Simulation summary

According to PBEsol, Li6Pt7Al16 in Fm-3m (wavelength: 633, thickness: 10) has a least plasma energy over polarisations of 3.81 eV, a ratio of the second-greatest to the greatest of the three principal plasma energies of 1, a reflectance at 633 nm of 45 %, a plasmonic quality −ε1/ε2 at 633 nm of 0.00, a lightness L* of 71 and a redness a* of 2. According to r2SCAN, YbOs2P2 in I4/mmm has a resistivity at 300 K of 12.3 μΩ cm.